Y4FeGe8 (Pmm2), neutral Ge interstitial, 26-atom simulation cell, with respect to the elemental phases / PET-OMat-S (machine-learned potential) / defect formation energy 0.8 eV
Ca4Sb2S (I-42d), neutral Ca monovacancy, 28-atom simulation cell, with respect to the elemental phases / AM05 (remark: doubtful: it includes the strain energy of another functional's geometry) / defect formation energy 3.1 eV
Mg2Zn3S4Se (Cm), neutral S monovacancy (site 3 of 4), 30-atom simulation cell, with respect to the elemental phases / GGA-PBEsol (remark: doubtful: it relaxed to a cell whose proportions differ from the given one's by over 8%) / defect formation energy 3.8 eV
TaNbW6 (Cmmm), neutral Ta-on-Nb antisite, 32-atom cell, from the pure elements / PET-OMat-S (machine-learned potential) / defect formation energy -0.2 eV
BaMgGe (P213), neutral Ba monovacancy, 24-atom simulation cell, with respect to the elemental phases / HSE06 hybrid DFT (remark: doubtful: it includes the strain energy of another functional's geometry) / defect formation energy 3.7 eV
W2TiMoTe8 (P-6m2), neutral Te interstitial, 36-atom simulation cell, with respect to the elemental phases / rev-vdW-DF2 (remark: doubtful: it includes the strain energy of another functional's geometry) / defect formation energy 2.4 eV
V9S8 (P1), neutral vanadium monovacancy (site 9 of 9), in the vanadium-rich limit, using a cell of 34 atoms / GGA-PBEsol / defect formation energy 2.0 eV
HfSnS4 (C2/m), neutral Hf interstitial, 36-atom simulation cell, with respect to the elemental phases / optB88-vdW (remark: doubtful: it includes the strain energy of another functional's geometry) / defect formation energy -4.0 eV
La3Rh2CuIn3 (P31m), neutral La-on-In antisite defect, 27-atom simulation cell, with respect to the elemental phases / r²SCAN+rVV10 (remark: doubtful: it includes the strain energy of another functional's geometry) / defect formation energy 0.7 eV
NbW5Mo2 (C2/m), neutral W monovacancy (next to 2 Mo, 1 Nb and 5 W), 24-atom simulation cell, with respect to the elemental phases / GGA-PBEsol / defect formation energy 3.9 eV
Sr3Mg4Au4 (Immm), neutral Sr monovacancy (14-fold site), 33-atom simulation cell, with respect to the elemental phases / PET-OMat-S (machine-learned potential) / defect formation energy 2.4 eV
Y8As4PSe3 (R-3m), neutral Se monovacancy, 32-atom simulation cell, with respect to the elemental phases / r²SCAN+rVV10 / defect formation energy 4.8 eV